First-principles data

[DFT-PBEsol] Hf3V3Al6C10 (P-3m1), -2.25% biaxial strain in the (0001) plane: strain along the (0001) plane normal = 1.425 %
[DFT (LDA)] Mg2ZnO3 (P-3m1), -2% biaxial strain in the (0001) plane: strain along the (0001) plane normal = 1.133 %
[DFT (LDA)] PtNiF6 (R-3, No. 148), (0001) in-plane biaxial strain of +0.75%: strain along the (0001) plane normal = -0.730 %
[DFT-PBEsol] HfVCN (R3m, No. 160), (0001) in-plane biaxial strain of -1%: strain along the (0001) plane normal = 0.663 %
[DFT-PBEsol] AgIr8La3 (R3m, No. 160), (0001) in-plane biaxial strain of -0.75%: strain along the (0001) plane normal = 0.606 %
[PBE+D3(BJ)] NbW2TiS8 (P3m1, No. 156), (0001) in-plane biaxial strain of +1%: strain along the (0001) plane normal = -0.327 %
[DFT-PBE] MgCd2SeTe2 (P3m1, No. 156), (0001) in-plane biaxial strain of -1%: strain along the (0001) plane normal = 0.798 %
[DFT (LDA)] NiPtCoFe3 (P3m1, No. 156), (0001) in-plane biaxial strain of -1.5%: strain along the (0001) plane normal = 0.890 %
[PBE+D3(BJ)] In3Ag7 (P3m1, No. 156), (0001) in-plane biaxial strain of -0.75%: strain along the (0001) plane normal = 0.650 %
[DFT-PBEsol] Al6GaN7 (R3m, No. 160), (0001) in-plane biaxial strain of +3%: strain along the (0001) plane normal = -1.108 %
[DFT-PBEsol] Co3Rh3Ru2 (P3m1, No. 156), (0001) in-plane biaxial strain of +1%: strain along the (0001) plane normal = -0.575 %
[DFT-PBE] Pt2Si3 (P6_3/mmc, No. 194), (0001) in-plane biaxial strain of -1.5%: strain along the (0001) plane normal = 0.945 %